an O vacancy near the interface of amorphous SiO2 on amorphous InGaZnO4, 1.3 Å into the amorphous InGaZnO4 from interface 1, at a site bonded to 1 Ga + 2 In / HSE06 (remark: one site in one model) / net spin moment (charge state +2): 0.00 μB / shortest distance across the vacancy, In-In (charge state +2): 3.90 Å